Calculated properties

formula; system; theory; Al-O bond length of the newly formed bond in the product [Å]; C-W bond length of the newly formed bond in the product [Å]
bare WO3(001) slab of the monoclinic polymorph; reaction AlMe3 → AlMe2* + Me* (dissociative adsorption), 1.08 nm² simulation cell; r²SCAN+rVV10; 1.95; 2.24